First-principles data

Cu2BiAlOSe3 (P1) | r2SCAN+D3(BJ)-ATM | hole conductivity effective mass (directional harmonic mean): 1.913 m_e
SnGeS₄ (Pc) | r2SCAN | hole conductivity effective mass (directional harmonic mean): 0.829 m_e | highest phonon frequency at q = 0 for the cell used in the calculation: 411.8 cm⁻¹ | formation energy referenced to the Pna21 phases of SnS₂ and GeS₂: -4.658 meV atom⁻¹
Cd₆TeSe₅ (P31m) | r2SCAN | hole conductivity effective mass (directional harmonic mean): 0.269 m_e | highest phonon frequency at q = 0 for the cell used in the calculation: 187.8 cm⁻¹ | formation energy referenced to the P63mc phases of CdSe and CdTe: 5.407 meV atom⁻¹
KYF₄ (P4/mmm) | TPSS (remark: doubtful) | hole conductivity effective mass (directional harmonic mean): 2.488 m_e
SOBr₂ (P2₁/m) | rVV10 (remark: doubtful) | hole conductivity effective mass (directional harmonic mean): 2.298 m_e
Pb₂Ge₂SeTe₃ (R3̄m) | r2SCAN | hole conductivity effective mass (directional harmonic mean): 0.076 m_e
Ba₂AgSbO₆ (I4/m) | r2SCAN+rVV10 (remark: doubtful) | hole conductivity effective mass (directional harmonic mean): 2.012 m_e
PdSiS₃ (C2/m) | TASK | hole conductivity effective mass (directional harmonic mean): 1.591 m_e
Sr₃CaO₈ (P2) | r2SCAN (remark: doubtful) | hole conductivity effective mass (directional harmonic mean): 1.791 m_e
Rb₂Sb₂STe₃ (P1) | r2SCAN (remark: doubtful) | hole conductivity effective mass (directional harmonic mean): 1.842 m_e
La₂CCl₂ (P3̄m1) | r2SCAN+D3(BJ) | hole conductivity effective mass (directional harmonic mean): 2.154 m_e | shear modulus (VRH average): 17.65 GPa | Young's modulus (Voigt–Reuss–Hill average): 45.08 GPa | C11: 93.95 GPa | C12: 37.87 GPa
Na2SrCdCl6 (Fm-3m) | PBEsol (remark: doubtful) | hole conductivity effective mass (directional harmonic mean): 0.901 m_e